dissociative electron ionisation of an isolated CS₂ molecule giving neutral CS, S⁺ and 2 outgoing electrons
functional: CCSD(T)//ωB97X-D3(BJ)
remark: not checked against measurements
thermodynamic energy threshold E_thr at 0 K: 14.70 eV

gas-phase dissociative ionization e⁻ + Zr(NH2)2(NMe2) → Zr(NH2)2⁺ + NMe2 + 2 e⁻
functional: B2GP-PLYP-D3(BJ)//ωB97X-D3(BJ)
remark: not checked against measurements
thermodynamic energy threshold E_thr at 0 K: 10.06 eV

gas-phase dissociative electron attachment e⁻ + Pt(MeCp)Me → Pt(MeCp) + CH3⁻
functional: ωB97M-V//ωB97X-D3(BJ)
remark: not checked against measurements; a ground state's spin is unsure
thermodynamic energy threshold E_thr at 0 K: 2.85 eV

dissociative electron attachment to gas-phase WO₂S yielding WOS⁻ + O
functional: B2GP-PLYP-D3(BJ)//ωB97X-D3(BJ)
remark: not checked against measurements
thermodynamic energy threshold E_thr at 0 K: 4.53 eV

formation of the Al(SiH₃)⁺/SiH₃⁻ ion pair in electron collisions with free Al(SiH₃)₂ molecules
functional: B2GP-PLYP-D3(BJ)//ωB97X-D3(BJ)
remark: not checked against measurements
thermodynamic energy threshold E_thr at 0 K: 7.71 eV

the gas-phase dissociative ionization e⁻ + AlH2(vinyl) → AlH(vinyl) + H⁺ + 2 e⁻
functional: r²SCAN-D4//ωB97X-D3(BJ)
remark: not checked against measurements
thermodynamic energy threshold E_thr at 0 K: 17.05 eV

gas-phase dissociative ionization e⁻ + TaCl2(OEt) → TaCl2⁺ + OEt + 2 e⁻
functional: PBE0-D3(BJ)//ωB97X-D3(BJ)
remark: not checked against measurements; a structure keeps a stray imaginary mode
thermodynamic energy threshold E_thr at 0 K: 12.59 eV

gas-phase ion-pair dissociation e⁻ + GeOI₂ → GeI₂⁺ + O⁻ + e⁻
functional: r²SCAN-D4//ωB97X-D3(BJ)
remark: not checked against measurements
thermodynamic energy threshold E_thr at 0 K: 11.00 eV